Calculated properties

compound & symmetry & theory & free-carrier plasma energy [eV] \\
\hline
Sc2SbTe & P63/mmc & r2SCAN, from the optical spectrum & 3.17 \\